Computed values

Crystal & Case & Method & Remark & Isotropic ¹¹⁹Sn hyperfine coupling a [MHz] & Axial ¹¹⁹Sn hyperfine coupling b (A∥ = a + 2b) [MHz] \\
\hline
cassiterite (SnO$_2$) & substitutional palladium on the tin site, charge -1, spin 1/2, about C2h symmetry, nucleus: Sn with 6 O at 2.00 to 2.08 Å, 3.19 Å from the atom with the most spin, mean of 2 alike & r2SCAN on HSE06 geometries & the isotropic part lacks core polarization & 99.8 & -6.50 \\